First-principles data

Sr10Si10O (space group Immm, No. 71)
functional: r2SCAN
volume: 26.5 Å³ per atom

Mg4In2Ga (space group Cmcm, No. 63)
functional: r2SCAN
perceptual lightness L*: 91
CIELAB red-green coordinate a*: 0.00
b* value: -2
C*: 2

orthorhombic BaPbO3
functional: r2SCAN + spin-orbit coupling
hole-band spin splitting: 0.00 meV
spin-splitting coefficient α_VB: 0.00 eV Å
magnitude of the conduction-band spin splitting: 0.00 meV
spin-splitting coefficient α for conduction electrons: 0.00 eV Å

ZnInSn (space group P-1)
functional: r2SCAN
perceptual lightness L*: 94
CIELAB red-green coordinate a*: 1
b* value: 0.00
C*: 1

Ca2CdSnBr8 (space group P2/m, No. 10)
functional: r2SCAN+rVV10
formation energy per atom: -1.58 eV atom⁻¹

HfTiPd14 (space group P4/mmm)
functional: r2SCAN
ε_2^inter(3 eV): 17
ε_2^inter(5 eV): 6.1

RbNaGeF6 (space group P312, No. 149)
functional: r2SCAN shifted to the HSE06 gap
refractive index in the long-wavelength limit: 1.34
ion-clamped dielectric constant: 1.80
index of refraction at 589 nm: 1.35
long-wavelength birefringence: 0.001
birefringence Δn at 589 nm: 0.001
Abbe's number: 110

RbKMg2P2 (space group P4mm, No. 99)
functional: r2SCAN
r2SCAN band gap without spin-orbit coupling: 2.22 eV